Simulation summary

## Hf5CN4 (Immm), N-site Cl (site 2 of 2), dopant: Cl, 12.5%
PW91 results
mean density of states in a window of roughly ±0.4 eV centred on EF: 0.285 states/eV per atom

## MoWNb2S8 (Pmm2), neutral Nb monovacancy (site 2 of 2), 24 atoms per supercell
rev-vdW-DF2 results
mean density of states in a window of roughly ±0.4 eV centred on EF: 0.297 states/eV per atom

## Ti3Zr2HfN6 (Cm), N-site S (next to 1 Hf, 3 Ti and 2 Zr), dopant: S, 16.7%
rev-vdW-DF2 results
mean density of states in a window of roughly ±0.4 eV centred on EF: 0.418 states/eV per atom

## Ir2P (diiridium phosphide) (Fm-3m), P-site Sb, on 1 of 8 sublattice sites
optB88-vdW results
mean density of states in a window of roughly ±0.4 eV centred on EF: 0.350 states/eV per atom

## R8 germanium, substitutional Si dopant (site 1 of 2), on 1 of 32 sublattice sites
PBE results
mean density of states in a window of roughly ±0.4 eV centred on EF: 0.157 states/eV per atom

## Al4Ru3Ni (Im-3m)
PBEsol results
remark: doubtful
mean density of states in a window of roughly ±0.4 eV centred on EF: 0.535 states/eV per atom

## WSiC2 (P3m1)
r2SCAN results
mean density of states in a window of roughly ±0.4 eV centred on EF: 0.326 states/eV per atom

## Ni2Co3Gd (Cmmm)
PBEsol+U results
remark: not the ground state
mean density of states in a window of roughly ±0.4 eV centred on EF: 1.375 states/eV per atom
near-EF spin polarization: -58.20 %
maximum local spin moment: 6.816 μB

## SnTaSe4 (P-3m1), Sn-site Sb, on 1 of 4 sublattice sites
r²SCAN+rVV10 results
mean density of states in a window of roughly ±0.4 eV centred on EF: 0.364 states/eV per atom

## Ba2FeNbO6 (BFN) (Amm2), neutral Nb self-interstitial, 30 atoms per supercell
PBE results
remark: not the ground state
mean density of states in a window of roughly ±0.4 eV centred on EF: 0.266 states/eV per atom
near-EF spin polarization: -42.18 %
total magnetic moment per cell: 7.954 μB
maximum local spin moment: 3.213 μB

## HfTiCN (P4/mmm), biaxially strained by +0.5% in the ordered crystal's own (001) plane
rSCAN results
mean density of states in a window of roughly ±0.4 eV centred on EF: 0.279 states/eV per atom

## TaNb2C3 (Immm), under +2% of biaxial strain in the (001) plane ({110} on the underlying cubic axes)
PBE results
mean density of states in a window of roughly ±0.4 eV centred on EF: 0.351 states/eV per atom

## Si4Ge3Sn (P3m1), neutral Si monovacancy (next to 1 Ge and 3 Sn), 32 atoms per supercell
r2SCAN results
mean density of states in a window of roughly ±0.4 eV centred on EF: 0.143 states/eV per atom

## spinel iron thiochromite, neutral Fe monovacancy, 28 atoms per supercell
PBE results
mean density of states in a window of roughly ±0.4 eV centred on EF: 0.436 states/eV per atom
near-EF spin polarization: 84.31 %
total magnetic moment per cell: 10.07 μB
maximum local spin moment: 3.214 μB

## PdCo3Si4 (R3)
PBE results
remark: doubtful
mean density of states in a window of roughly ±0.4 eV centred on EF: 0.359 states/eV per atom

## SnGe10Si (Pm), neutral Ge monovacancy (site 10 of 10), 24 atoms per supercell
PBEsol+D3(BJ) results
mean density of states in a window of roughly ±0.4 eV centred on EF: 0.221 states/eV per atom

## Si6Ge5Sn (P3m1), Si-site B (site 3 of 6), on 1 of 18 sublattice sites
PBEsol results
mean density of states in a window of roughly ±0.4 eV centred on EF: 0.079 states/eV per atom

## δ′-NbN (P63/mmc), neutral N interstitial, 36-atom cell
r2SCAN results
mean density of states in a window of roughly ±0.4 eV centred on EF: 0.180 states/eV per atom

## PtSSe (P21/m), neutral S monovacancy, 24 atoms per supercell
GFN1-xTB (tight binding) results
remark: doubtful: it relaxed to a cell whose proportions differ from the given one's by over 8%
mean density of states in a window of roughly ±0.4 eV centred on EF: 0.349 states/eV per atom

## rock-salt carborundum (Fm-3m), Si-site Al, dopant: Al, 3.7%
r2SCAN results
remark: doubtful
mean density of states in a window of roughly ±0.4 eV centred on EF: 0.112 states/eV per atom

## TaN (tantalum mononitride) (P63/mmc), N-site C, on 1 of 18 sublattice sites
PBE results
mean density of states in a window of roughly ±0.4 eV centred on EF: 0.203 states/eV per atom

## La6In2CO (P4/mmm)
r2SCAN results
mean density of states in a window of roughly ±0.4 eV centred on EF: 0.555 states/eV per atom

## WB (tungsten monoboride) (C2/c), neutral W monovacancy, 32 atoms per supercell
LDA results
mean density of states in a window of roughly ±0.4 eV centred on EF: 0.315 states/eV per atom

## TaWSe2Te2 (P3m1), neutral Ta interstitial, 24-atom cell
rev-vdW-DF2 results
remark: doubtful: the cells may differ in a second way, such as a distortion that only some of them made, so their differences needn't come from the stated change
mean density of states in a window of roughly ±0.4 eV centred on EF: 0.467 states/eV per atom

## Ti2CN (I41/amd), N-site As, on 1 of 8 sublattice sites
PBE results
mean density of states in a window of roughly ±0.4 eV centred on EF: 0.327 states/eV per atom

## Cu3Co (Pm-3m)
PBEsol results
remark: doubtful
mean density of states in a window of roughly ±0.4 eV centred on EF: 1.044 states/eV per atom
near-EF spin polarization: -69.85 %

## Mo3Sb7 (trimolybdenum heptaantimonide) (Im-3m)
LDA results
remark: doubtful
mean density of states in a window of roughly ±0.4 eV centred on EF: 0.708 states/eV per atom

## IrCuAl2 (Cmme), In substituting for Al (12-fold site), under +1.2% of biaxial strain in the (010) plane (on the ordered crystal's own axes), 1 in 16
PBE results
mean density of states in a window of roughly ±0.4 eV centred on EF: 0.089 states/eV per atom

## Si8C7Ge (Pm), Si-site B (site 1 of 8), on 1 of 16 sublattice sites
LDA results
mean density of states in a window of roughly ±0.4 eV centred on EF: 0.014 states/eV per atom

## TiHfSi3Ge (Cm), neutral Ti monovacancy (site 2 of 2), 24 atoms per supercell
r2SCAN results
mean density of states in a window of roughly ±0.4 eV centred on EF: 0.282 states/eV per atom

## SbBN2 (P3m1), N-site Se (site 2 of 4), dopant: Se, 25%
rev-vdW-DF2 results
mean density of states in a window of roughly ±0.4 eV centred on EF: 0.168 states/eV per atom

## Hf3Zr2Sn (Pmm2), Pb substituting for Sn, 25% Pb
PBEsol results
mean density of states in a window of roughly ±0.4 eV centred on EF: 0.944 states/eV per atom